First-principles data

## CsRbKNaS2 (Pmm2)
WC results
CsRbNa2S2–CsRbK2S2 mixing energy (P4mm endmembers as reference): 24.56 meV atom⁻¹